Simulation summary

formula	space group	theory	rms displacement along one axis at 298 K (Ca) [Å]	rms displacement along one axis at 298 K (Cu) [Å]	rms displacement along one axis at 298 K (Zr) [Å]	rms displacement along one axis at 298 K (S) [Å]
Ca2Cu2ZrS5	#12	r2SCAN meta-GGA	0.127	0.113	0.091	0.094